rev-vdW-DF2 gives WMo3Se2Te6 in P3m1 (-1.5% uniaxial strain along [1-100]) (remark: doubtful) a mean electron mass of 0.51 electron masses.